In₄NPAs₂ (R3m, #160), uniaxial strain ∥ [11̄00]: -1% | r2SCAN | lowest Γ-point phonon frequency excluding acoustic modes (imaginary reported as negative) 34.97 1/cm